Simulation summary

AgZnMn4Se8 (F-43m); r2SCAN; averaged Ag self-IFC 75 N/m; averaged Zn self-IFC 75 N/m; averaged Mn self-IFC 115 N/m; averaged Se self-IFC 96 N/m
Nb3LiO8 (Cm); r2SCAN; averaged Li self-IFC 50 N/m; averaged Nb self-IFC 517 N/m; averaged O self-IFC 227 N/m
MoW3Se2S6 (P3m1); r2SCAN+rVV10; averaged W self-IFC 424 N/m; averaged Mo self-IFC 405 N/m; averaged Se self-IFC 221 N/m; averaged S self-IFC 216 N/m
V4FeCuO12 (C2); r2SCAN+U; averaged Cu self-IFC 72 N/m; averaged Fe self-IFC 194 N/m; averaged V self-IFC 712 N/m; averaged O self-IFC 235 N/m